crystal  system  method  remark  initial-state O 1s binding energy relative to the average for oxygen in the defect-free film [eV]  O 1s BE shift (initial state only, same atom, defective minus pristine) [eV]
glassy InGaZnO₄  O atom (bonded to 1 In, 1 Ga and 1 Zn; 3.99 Å from the defect) at an O vacancy (charge 0; the missing O was bonded to 2 Ga and 1 Zn; nearest metals In at 2.1 Å, Zn at 2.1 Å, Ga at 2.2 Å, Ga at 2.9 Å and In at 3.2 Å)  DFT (r2SCAN)  not checked against measurements; a learned potential made the glass; with the core hole its sign may differ  -0.17  0.63